At the r2SCAN+rVV10 level, the zinc-blende BN(110)/RuAl(110) interface (remark: this method missed its lab check) shows an electronic permittivity of the film along the normal of 4.48. At the r2SCAN level, the crystalline Ti$_3$Ag–HfO$_2$ interface, with 2 interfacial O atoms per nm² (remark: a learned potential made the glass; this method failed its lab check) shows an effective work function of 3.679 eV.